According to PBE+D3, InGaSSe in P3m1 has a hole mass (harmonic mean over directions) of 0.247 m_e.
According to PBE+D3(BJ), Sb4SSeTe4 in Pm (remark: doubtful) has a hole mass (harmonic mean over directions) of 0.187 m_e.
According to PBEsol, MgZn4CdO6 in Cm has a hole mass (harmonic mean over directions) of 0.484 m_e and an energy of mixing from MgZn5O6 and MgCd5O6 in the P31m structure of 5.483 meV/atom.
According to RPBE, Na2LaLuO4 in I-4m2 has a hole mass (harmonic mean over directions) of 1.148 m_e, a shear modulus (Hill average) of 46.38 GPa, a Young's modulus (Hill average) of 118.2 GPa, a highest zone-centre vibration of the computed cell of 426.2 cm⁻¹, a Poisson's ratio (Hill average) of 0.275 and a longitudinal speed of sound in a polycrystal of 5.076 km/s.